CaSbS₃ (space group #148) | HSE06+D3(BJ) | computed bandgap energy 2.53 eV